When the neutral Ru_Ni defect (site 2 of 3) in Nb₂Ru₃Ni₃Al₄ (P1, #1) (periodic cell with 36 atoms) is calculated with r2SCAN, the density of states within about 0.4 eV of the Fermi level is 0.497 states/eV per atom.
When the Cd_Ga defect (site 2 of 5) in Y₂PdGa₇ (P-4m2, #115) (1 out of 28) is calculated with rev-vdW-DF2, the density of states within about 0.4 eV of the Fermi level is 0.309 states/eV per atom.